DFT results

1. KAlSb4 (space group #62): r²SCAN+rVV10 closest Al–Sb contact distance 2.68 Å, distance between nearest antimony atoms 2.85 Å, closest K–Sb contact distance 3.59 Å
2. ZrSb (space group P63/mmc): r²SCAN+rVV10 closest Zr–Sb contact distance 2.93 Å
3. La3Zn2Al (space group #123): r2SCAN closest La–Zn contact distance 3.24 Å, closest La–Al contact distance 3.29 Å
4. ordered Hf0.75Zr0.25Co (space group #166): r2SCAN closest Hf–Co contact distance 2.73 Å, closest Zr–Co contact distance 2.76 Å
5. Ce2WN4 (space group #139): r2SCAN closest W–N contact distance 1.97 Å, closest Ce–N contact distance 2.27 Å
6. Rb2AsI5 (space group I4mm): r²SCAN+rVV10 closest As–I contact distance 2.56 Å, closest Rb–I contact distance 3.89 Å
7. ZrTiIr2Bi2 (space group #6): r2SCAN closest Ti–Ir contact distance 2.69 Å, closest Ir–Bi contact distance 2.70 Å, closest Zr–Ir contact distance 2.75 Å
8. C15H13NO3 (space group P-1): r²SCAN+rVV10 closest H–N contact distance 1.01 Å, closest C–H contact distance 1.08 Å, closest C–O contact distance 1.22 Å, distance between nearest carbon atoms 1.39 Å, closest C–N contact distance 1.39 Å
9. Fr2Li2P2Se6 (space group #12): r²SCAN+rVV10 closest P–Se contact distance 2.19 Å, closest Li–Se contact distance 2.58 Å, closest Fr–Se contact distance 3.76 Å
10. NH5VSe2O7 (space group P21/m): r²SCAN+U closest N–H contact distance 1.02 Å, closest H–O contact distance 1.20 Å, closest V–O contact distance 1.63 Å, closest Se–O contact distance 1.71 Å
11. Rh2Se3 (space group #167): r2SCAN closest Rh–Se contact distance 2.47 Å
12. ScMg2 (space group #191): r2SCAN distance between nearest magnesium atoms 2.92 Å, distance between nearest scandium atoms 3.18 Å
13. Pd2Sn4Sb (space group R-3m): r2SCAN closest Pd–Sn contact distance 2.75 Å, closest Pd–Sb contact distance 2.95 Å
14. LaRhGa11 (space group #12): r2SCAN distance between nearest gallium atoms 2.58 Å, closest Rh–Ga contact distance 2.58 Å, closest La–Ga contact distance 3.31 Å
15. CaLaPuO6 (space group #163): r²SCAN+U closest Pu–O contact distance 2.00 Å, closest Ca–O contact distance 2.32 Å, closest La–O contact distance 2.46 Å
16. AuRhTe2 (space group #166): r²SCAN+rVV10 closest Au–Te contact distance 2.58 Å, closest Rh–Te contact distance 2.64 Å
17. Cs6H4S (space group Cmcm): r²SCAN+rVV10 closest Cs–H contact distance 3.01 Å, closest Cs–S contact distance 3.33 Å
18. SrAgAl (space group #62): r2SCAN closest Ag–Al contact distance 2.70 Å, closest Sr–Ag contact distance 3.19 Å
19. Cr2Pt9Au (space group #123): r2SCAN closest Cr–Pt contact distance 2.71 Å, distance between nearest platinum atoms 2.74 Å, closest Pt–Au contact distance 2.78 Å
20. Mg2PdBi (space group #123): r2SCAN closest Mg–Pd contact distance 2.76 Å, distance between nearest bismuth atoms 3.29 Å
21. CoNiPd2 (space group P-1): r2SCAN closest Co–Ni contact distance 2.41 Å, closest Ni–Pd contact distance 2.59 Å
22. Cu3GaV4O14 (space group #1): r²SCAN+U closest V–O contact distance 1.65 Å, closest Ga–O contact distance 1.88 Å, closest Cu–O contact distance 1.91 Å
23. SrCoZn3 (space group Pm-3m): r2SCAN closest Co–Zn contact distance 2.32 Å, closest Sr–Zn contact distance 3.28 Å
24. MgMn3Te4 (space group #115): r²SCAN+rVV10 closest Mn–Te contact distance 2.72 Å, closest Mg–Te contact distance 2.78 Å
25. K2Tl2P2S6 (space group C2/m): r²SCAN+rVV10 closest P–S contact distance 2.02 Å, closest Tl–S contact distance 2.93 Å, closest K–S contact distance 3.16 Å
26. TiVCr (space group Cmcm): r2SCAN closest V–Cr contact distance 2.43 Å, closest Ti–Cr contact distance 2.68 Å
27. Ta4FeB (space group P4/mcc): r2SCAN distance between nearest boron atoms 2.46 Å, distance between nearest iron atoms 2.46 Å, closest Ta–B contact distance 2.48 Å
28. CaMgIn3 (space group #119): r2SCAN distance between nearest indium atoms 2.76 Å, closest Mg–In contact distance 2.91 Å, closest Ca–In contact distance 3.52 Å
29. Sc2HfPd5 (space group Pbam): r2SCAN closest Hf–Pd contact distance 2.68 Å, closest Sc–Pd contact distance 2.72 Å
30. Sc4MgPd2Zn (space group #166): r2SCAN closest Sc–Zn contact distance 2.80 Å, closest Sc–Pd contact distance 2.83 Å, closest Sc–Mg contact distance 2.95 Å
31. MnPd3Pt3 (space group #148): r2SCAN closest Mn–Pt contact distance 2.75 Å, closest Pd–Pt contact distance 2.75 Å, distance between nearest platinum atoms 2.75 Å
32. BaMoFeP2 (space group I-4m2): r2SCAN closest Fe–P contact distance 2.38 Å, closest Mo–P contact distance 2.38 Å, closest Ba–P contact distance 3.37 Å